Formula & Symmetry & System & measured & Functional & Remark & Result \\
\hline
single F atom adsorbed on free-standing puckered SnSe monolayer & - & - & - & r2SCAN+rVV10 & such values missed their lab check & (-1/+1) CTL above the VBM 0.33 eV; (-1/+1) CTL below the CBM 1.06 eV; Fermi-level position of the +1/-1 charge-state transition, with the vacuum level as zero -4.32 eV \\
4H-SiC & P63mc & Cl on C's site next to Sc on Si's site, in its lowest form at each charge & - & DD-r2SCAN & not checked against measurements & (+1/+2) CTL above the VBM 2.28 eV; pressure coefficient of ε(+2/+1) − E_V 8 meV/GPa; pressure dependence of the (+2/+1) level depth below E_C, d(E_C − E_T)/dP -5 meV/GPa \\
ZrSiO₄ (zirconium orthosilicate) & No. 141 & Ru atom occupying a Zr lattice site (Ru(Zr)) & - & DD-RSH-CAM & less sure for a partly filled d or f shell & (+1/+2) CTL above the VBM 0.67 eV; (+1/+2) CTL below the CBM 7.33 eV; (0/+1) CTL above the VBM 1.99 eV; (0/+1) CTL below the CBM 6.01 eV; (-1/0) CTL above the VBM 2.79 eV; (-1/0) CTL below the CBM 5.21 eV \\
β-gallia & - & H–Fe defect pair (Hᵢ–Fe(Ga)), ground-state structure at each charge state q & - & DD-r2SCAN & not checked against measurements & (0/+1) CTL above the VBM 3.90 eV; pressure coefficient of ε(+1/0) − E_V 12 meV/GPa; pressure dependence of the (+1/0) level depth below E_C, d(E_C − E_T)/dP 33 meV/GPa \\
an extra Co atom in amorphous sp²-bonded BN & - & mean over cells' lowest sites & - & HSE06 on r2SCAN geometries & not checked against measurements; the glass is a bond-switching model; the guest binds to a flaw of the glass in some cells; charge or spin leaves the guest in some cells & (-1/+1) CTL above the VBM 1.55 eV \\
CaF₂ (calcium difluoride) & No. 225 & Na–La defect pair (Na(Ca)–La(Ca)), ground-state structure at each charge state q & - & DD-r2SCAN & not checked against measurements & (-1/0) CTL above the VBM 11.53 eV; pressure coefficient of ε(0/-1) − E_V 29 meV/GPa; pressure dependence of the (0/-1) level depth below E_C, d(E_C − E_T)/dP 42 meV/GPa \\
InGaZnO4 & P2/m & N on O's site next to a vacancy of Zn, with its cations ordered, on the O site with 3 In + 1 Zn neighbours at a mean 2.12 Å, and after taking an electron on the O site with 2 Ga + 2 Zn neighbours at a mean 1.99 Å, net spin 0 μB at charge +3 and 1 μB at charge +2 & - & DD-r2SCAN & it has rearranged away from the named sites; the same atoms are lower as another defect; an unsure charge correction & (+2/+3) CTL above the VBM 2.13 eV; (+2/+3) CTL below the CBM 1.95 eV \\
ordered In₀.₁₂₅Al₀.₈₇₅N & No. 8 & Pd atom occupying an In lattice site (Pd(In)), chemically ordered alloy & - & r2SCAN with HSE06 band edges & less sure for a partly filled d or f shell; the host's gap may be too narrow & (+1/+2) CTL above the VBM 0.55 eV; (+1/+2) CTL below the CBM 3.98 eV; (0/+1) CTL above the VBM 1.31 eV; (0/+1) CTL below the CBM 3.22 eV; (-1/0) CTL above the VBM 2.80 eV; (-1/0) CTL below the CBM 1.73 eV \\
zinc blende cadmium(II) telluride & - & Li at an interstitial site (Liᵢ) & CdTe (F-43m): defect level below the conduction band 13.9 meV (for Li, donor, interstitial) & HSE06 + a hydrogenic model with r2SCAN's band mass & a lower state may be missing; spin-orbit coupling matters here, and is left out; this method missed its lab check & (0/+1) CTL above the VBM 1.56 eV; (0/+1) CTL below the CBM 0.01 eV \\
rutile TiO2 & P42/mnm & Co on Ti's site & - & DD-RSH-CAM & less sure for a partly filled d or f shell; a charge may not be stable; this method missed its lab check & (0/+1) CTL above the VBM 0.97 eV; (0/+1) CTL below the CBM 3.15 eV \\
zinc blende gallium(III) phosphide & No. 216 & Rh atom occupying a Ga lattice site (Rh(Ga)) & - & r2SCAN with HSE06 band edges & less sure for a partly filled d or f shell & (0/+1) CTL above the VBM 0.53 eV; (0/+1) CTL below the CBM 1.73 eV; (-1/0) CTL above the VBM 1.28 eV; (-1/0) CTL below the CBM 0.98 eV; (-2/-1) CTL above the VBM 1.66 eV; (-2/-1) CTL below the CBM 0.60 eV \\
InAlP2 & P-4m2 & As on Al's site & - & DD-RSH-CAM & - & (+1/+2) CTL above the VBM 0.82 eV; (+1/+2) CTL below the CBM 1.56 eV; (0/+1) CTL above the VBM 1.16 eV; (0/+1) CTL below the CBM 1.21 eV; (-1/0) CTL above the VBM 2.12 eV; (-1/0) CTL below the CBM 0.25 eV \\
alpha-quartz silicon dioxide & - & F at an interstitial site (Fᵢ), net magnetization 0 μB (q = +1), 1 μB (q = 0), metastable geometry for q = 0 & - & DD-r2SCAN & the same atoms are lower as another defect & (0/+1) CTL above the VBM 2.49 eV; (0/+1) CTL below the CBM 8.09 eV \\
zincite (zinc(II) oxide) & - & Sn–Cu defect pair (Sn(Zn)–Cu(Zn)), ground-state structure at each charge state q & - & HSE06 & its two charges lie on unlike sites or axes; not checked against measurements & (+1/+2) CTL above the VBM 1.76 eV; pressure coefficient of ε(+2/+1) − E_V 3 meV/GPa; pressure dependence of the (+2/+1) level depth below E_C, d(E_C − E_T)/dP 14 meV/GPa \\
diamond cubic Si & Fd-3m & Au on Si's site next to interstitial F, in its lowest form at each charge & - & HSE06 & the spin is unsure & (-1/0) CTL above the VBM 0.89 eV; pressure coefficient of ε(0/-1) − E_V -3 meV/GPa; pressure dependence of the (0/-1) level depth below E_C, d(E_C − E_T)/dP -15 meV/GPa \\
ordered Mg₀.₇₅Cd₀.₂₅Te & No. 215 & As atom occupying a Mg lattice site (As(Mg)), chemically ordered alloy & - & HSE06 & spin-orbit coupling matters here, and is left out; the host's gap may be too narrow & (0/+1) CTL above the VBM 1.65 eV; (0/+1) CTL below the CBM 1.10 eV; (-1/0) CTL above the VBM 2.05 eV; (-1/0) CTL below the CBM 0.70 eV \\